{"formula": "HfZrGeTiO8", "sg": "I-4", "xc": "DFT-LDA", "remark": "doubtful: the cell and its end members may not have kept one structure", "mixing energy relative to HfZr2TiO8 and HfGe2TiO8 in the I-4 structure [meV atom⁻¹]": 31.79}